Compound & Symmetry & Case & expt. & Theory & Remark & Result \\
\hline
lithium magnesium manganese oxide (LiMg6MnO8) & P4/mmm, tetragonal & hydrogen on the oxygen site (H_{O}) (next to 6 Mg), 1 out of 16 & - & DFT-PBE & - & density of electronic states g(E) within roughly 0.4 eV on either side of the Fermi level 0.078 states/eV per atom; spin polarization near the Fermi level 71.25 %; net spin magnetic moment per cell 8.98 μB; largest on-site spin moment 4.025 μB \\
Zr2Fe3Ga & P63/mmc & Zn substituting for Ga, 1 in 6 & - & DFT-PBEsol & - & density of electronic states g(E) within roughly 0.4 eV on either side of the Fermi level 0.724 states/eV per atom; spin polarization near the Fermi level 1.57 %; net spin magnetic moment per cell 20.18 μB; largest on-site spin moment 1.483 μB \\
lanthanum manganese cobalt silicide (La2MnCoSi2) & P-4m2, tetragonal & - & - & DFT-PBEsol & doubtful & density of electronic states g(E) within roughly 0.4 eV on either side of the Fermi level 0.852 states/eV per atom \\
CN3Ti4 & P-3m1, trigonal & neutral nitrogen vacancy (V_{N}) (site 2 of 2), supercell size: 32 atoms & - & PW91 & - & density of electronic states g(E) within roughly 0.4 eV on either side of the Fermi level 0.309 states/eV per atom \\
TaMoN2 & P3m1 & - & - & RPBE & - & density of electronic states g(E) within roughly 0.4 eV on either side of the Fermi level 0.370 states/eV per atom \\
magnesium cadmium arsenide (Mg2CdAs2) & P-4m2, tetragonal & - & - & PW91 & - & density of electronic states g(E) within roughly 0.4 eV on either side of the Fermi level 0.162 states/eV per atom \\
Sr & Im-3m, cubic & - & Sr (fcc, Fm-3m): Young's modulus = 15.7 GPa (300 K, annealed); Sr (α (A1), Fm-3m): shear modulus = 6.03 GPa (298 K) & DFT-PBEsol & - & density of electronic states g(E) within roughly 0.4 eV on either side of the Fermi level 1.291 states/eV per atom; shear modulus (VRH average) 7.15 GPa; modulus of elasticity (Hill average) 18.19 GPa; C11 15.77 GPa; C12 12.00 GPa; C44 15.92 GPa \\
NiAs-type AlAs & P63/mmc & (11-20) surface, 5.6 Å film & - & DFT-PBEsol & - & density of electronic states g(E) within roughly 0.4 eV on either side of the Fermi level 0.374 states/eV per atom \\
ordered Ta0.75Nb0.25Se2 & P-6m2, hexagonal & - & - & DFT (LDA) & - & density of electronic states g(E) within roughly 0.4 eV on either side of the Fermi level 0.551 states/eV per atom \\
tantalum molybdenum sulfide (TaMo3S8) & P-6m2, hexagonal & phosphorus on the sulfur site (P_{S}) (site 4 of 4), 1 out of 24 & - & PBE+D3(BJ) & - & density of electronic states g(E) within roughly 0.4 eV on either side of the Fermi level 0.251 states/eV per atom \\
HgSeSnTe & Pm, monoclinic & -1.6% (100) epitaxial strain, {100} in tetragonal indexing & - & rVV10 & - & density of electronic states g(E) within roughly 0.4 eV on either side of the Fermi level 0.374 states/eV per atom \\
CNNbV & R3m, rhombohedral & - & - & DFT-PBE & - & density of electronic states g(E) within roughly 0.4 eV on either side of the Fermi level 0.472 states/eV per atom \\
Pd2AuInSn & P3m1 & - & - & DFT (r2SCAN) & - & density of electronic states g(E) within roughly 0.4 eV on either side of the Fermi level 0.389 states/eV per atom \\
ordered TaS0.5Se1.5 & R3m, rhombohedral & - & - & DFT (LDA) & doubtful & density of electronic states g(E) within roughly 0.4 eV on either side of the Fermi level 0.632 states/eV per atom \\
Ag-Hg compound Ag5Hg & P3m1, trigonal & gold on the silver site (Au_{Ag}) (site 6 of 10), doped with 10% gold & - & PBE+D3 & - & density of electronic states g(E) within roughly 0.4 eV on either side of the Fermi level 0.271 states/eV per atom \\
Hf3Ru3BiAs2 & P3 & - & - & DFT-PBE & - & density of electronic states g(E) within roughly 0.4 eV on either side of the Fermi level 0.511 states/eV per atom \\
platinum nickel silicide (Pt4NiSi5) & P3m1, trigonal & aluminum on the silicon site (Al_{Si}) (site 2 of 5), doped with 20% aluminum & - & DFT (LDA) & - & density of electronic states g(E) within roughly 0.4 eV on either side of the Fermi level 0.371 states/eV per atom \\
vanadium tantalum carbide (VTaC2) & R-3m, rhombohedral & - & - & DFT-PBEsol & - & density of electronic states g(E) within roughly 0.4 eV on either side of the Fermi level 0.435 states/eV per atom \\
zeta′-Ag2Ga & - & tin on the gallium site (Sn_{Ga}) (site 1 of 2), 1 out of 9 & - & DFT (LDA) & - & density of electronic states g(E) within roughly 0.4 eV on either side of the Fermi level 0.304 states/eV per atom \\
NaCl-type CdSe & - & - & - & DFT-PBEsol & doubtful & density of electronic states g(E) within roughly 0.4 eV on either side of the Fermi level 0.194 states/eV per atom \\
Li-Rh-Al compound LiRhAl2 & Fm-3m, cubic & - & - & DFT (r2SCAN) & - & density of electronic states g(E) within roughly 0.4 eV on either side of the Fermi level 0.357 states/eV per atom \\
ordered PdTe0.25Se1.75 & R3, rhombohedral & - & - & DFT (r2SCAN) & - & density of electronic states g(E) within roughly 0.4 eV on either side of the Fermi level 0.536 states/eV per atom; energy of mixing ΔE_mix (reference states: PdTe2 and PdSe2, both in space group Pa-3) 5.546 meV/atom \\
La-Cu-Pt compound LaCu2Pt3 & Cmmm, orthorhombic & - & - & SCAN & - & density of electronic states g(E) within roughly 0.4 eV on either side of the Fermi level 0.426 states/eV per atom \\
tantalum manganese silicide (TaMnSi) & P31m, trigonal & germanium on the silicon site (Ge_{Si}) (next to 6 Mn and 3 Ta), 1 out of 9 & - & revPBE & - & density of electronic states g(E) within roughly 0.4 eV on either side of the Fermi level 0.678 states/eV per atom; spin polarization near the Fermi level 16.08 %; net spin magnetic moment per cell 5.742 μB; largest on-site spin moment 0.798 μB \\